DFT results

vdW-DF-cx run on 1T-hafnium disulfide, two-dimensional crystal, number of layers: 5 finished: CBM depth below vacuum = 5.25 eV
RPBE run on BiSbTe3, two-dimensional crystal finished: CBM depth below vacuum = 4.15 eV
PBE+D3 run on KF (Fm-3m), (001) surface, 21.2 Å film finished: CBM depth below vacuum = 0.74 eV
DFT (PBEsol) run on Cs2Se3(100) surface (Cmc21), 8.1-Å-thick slab finished: CBM depth below vacuum = 3.29 eV
r²SCAN+D3(BJ) run on β-silicon nitride(0001) surface, 7.3-Å-thick slab finished: CBM depth below vacuum = 3.54 eV [observed: Si3N4 (amorphous): electron affinity = 2 eV]
hybrid DFT (HSE06) run on MnP2GeSe6, neutral vacancy on the Se sublattice in a sheet, 30-atom simulation cell finished: CBM depth below vacuum = 3.93 eV
PBE+D3(BJ) run on K2ClBr(11-20) surface (R-3m), 4.5-Å-thick slab finished: CBM depth below vacuum = 1.58 eV
rSCAN run on CrSBr (Pmmn), sheet, 1 layer finished: CBM depth below vacuum = 5.54 eV
DFT (PBEsol) run on Hf2SnO6, sheet finished: CBM depth below vacuum = 4.63 eV
DFT (PBE) run on Al3ScN4(010) surface (Cm), 6.5-Å-thick slab finished: CBM depth below vacuum = 2.52 eV
DFT (r2SCAN) run on rock-salt barium selenide(001) surface, 10.0-Å-thick slab finished: CBM depth below vacuum = 2.03 eV [observed: BaSe (cubic, Fm-3m): electron affinity = 0.95 eV (298 K)]
HSE06@PBE run on Ga2TeSe, two-dimensional crystal (remark: doubtful) finished: CBM depth below vacuum = 3.45 eV
DFT (PBEsol) run on BaTa2O6 (barium metatantalate) (Pbam), (100) face, 12.2-Å-thick slab finished: CBM depth below vacuum = 3.21 eV
HSE06@PBE run on scheelite-type ZnCaF4(001) surface, 11.0-Å-thick slab finished: CBM depth below vacuum = 2.81 eV
DFT (PBEsol) run on GeO2 (germanium dioxide), (001) slab, approximately 7 Å thick finished: CBM depth below vacuum = 6.44 eV
revTPSS run on GaSc2N3(10-10) surface (P-3m1), 5.5-Å-thick slab finished: CBM depth below vacuum = 3.21 eV